At the r2SCAN+U+rVV10 level, La₄SnO₈ in C2/m shows a shear elastic modulus of 46 GPa and a Young's modulus E of 122 GPa.

At the r²SCAN level, La₂Mn₂Si₂N in C2/m shows a shear elastic modulus of 61 GPa and a Young's modulus E of 148 GPa.

According to r²SCAN, SrCaAl₂Si₂N₆ in P1 has a shear elastic modulus of 100 GPa and a Young's modulus E of 251 GPa.

At the r²SCAN level, Gd₂MgO₄ in Pnma shows a shear elastic modulus of 57 GPa and a Young's modulus E of 139 GPa.

According to r²SCAN, SmRhH3 in Cmcm has a shear elastic modulus of 58 GPa and a Young's modulus E of 147 GPa.

At the r²SCAN level, PrBi₇Zr₆O₂₄ in P1 shows a shear elastic modulus of 51 GPa and a Young's modulus E of 125 GPa.

According to r²SCAN, ZrInAl in I41/amd has a shear elastic modulus of 68 GPa and a Young's modulus E of 165 GPa.

At the r²SCAN level, Dy₂MgTiO₆ in P2₁/c shows a shear elastic modulus of 99 GPa and a Young's modulus E of 251 GPa.

At the r²SCAN level, W₃I₇ in P2₁/c shows a shear elastic modulus of 3 GPa and a Young's modulus E of 8 GPa.

According to r²SCAN, MgPd in P4/mmm (ISPIN = 1) has a shear elastic modulus of 38.6 GPa and a Young's modulus E of 103 GPa.

According to r2SCAN+rVV10, Nb₃N₂ in Immm has a shear elastic modulus of 120 GPa and a Young's modulus E of 316 GPa.

According to r²SCAN, HfTa₂W₃N₃ in Pmmn has a shear elastic modulus of 186 GPa and a Young's modulus E of 468 GPa.